DFT results

amorphous InGaZnO₄, O atom (bonded to 2 In, 1 Ga and 1 Zn; 2.84 Å from the defect) at an O vacancy holding one H (charge -1; as H on metal; the missing O was bonded to 3 In and 1 Zn; nearest metals In at 2.1 Å, Zn at 2.3 Å, In at 2.5 Å, In at 2.8 Å and Ga at 3.0 Å) by LAK on r²SCAN geometries (remark: such values missed their lab check; a learned potential made the glass; it may ionize in a larger cell; metals trap two of the electrons, and in HSE06 such forms are almost never as stable as charge +1; includes a lasting rearrangement of the glass) -> C_Q(¹⁷O) 2.13 MHz